PBEsol predicts that a (110)-oriented surface of CaF2-type platinum dialuminide (10.4 Å film) has a surface energy of 1.52 J/m2.
r²SCAN predicts that a (100)-oriented surface of scandium tantalate (ScTaO4) (I-4m2, tetragonal) (7.8 Å film) has a surface energy of 0.90 J/m2.
r2SCAN+rVV10 gives a (110)-oriented surface of Mg2SSe (P4/mmm, tetragonal) (5.3 Å film) (remark: doubtful: it includes the strain energy of another functional's geometry) a surface energy of 0.49 J/m2.
r²SCAN gives a (110)-oriented surface of TiMg (Pm-3m, cubic) (14.1 Å film) a surface energy of 1.39 J/m2.
PBE predicts that the (100) surface of SnGeO4 (Pmn21) (6.2 Å film) has a surface energy of 1.09 J/m2.
WC predicts that a (11-20)-oriented surface of BeZn2S2Se (P3m1, trigonal) (3.7 Å film) (remark: doubtful: it includes the strain energy of another functional's geometry) has a surface energy of 0.46 J/m2.
LDA gives a (100)-oriented surface of Sr2Pt2Cd (Immm, orthorhombic) (4.5 Å film) (remark: doubtful: it includes the strain energy of another functional's geometry) a surface energy of 0.88 J/m2.
LAK gives a (001)-oriented surface of rock-salt lead telluride (16.1 Å film) (remark: doubtful: it includes the strain energy of another functional's geometry) a surface energy of 0.18 J/m2.
PBEsol gives a (11-20)-oriented surface of CuPt-ordered InAlP2 (4.0 Å film) (remark: doubtful: it includes the strain energy of another functional's geometry) a surface energy of 0.64 J/m2.
PBEsol predicts that a (111)-oriented surface of L12 PrPt3 (Pm-3m, cubic) (4.7 Å film) has a surface energy of 1.48 J/m2.
PBE predicts that a (110)-oriented surface of MoGeSi (I4mm, tetragonal) (4.6 Å film) (remark: doubtful: it includes the strain energy of another functional's geometry) has a surface energy of 1.81 J/m2.
PBE predicts that a (001)-oriented surface of pyrite-type palladium(II) fluoride (7.9 Å film) (remark: doubtful: it includes the strain energy of another functional's geometry) has a surface energy of 0.06 J/m2.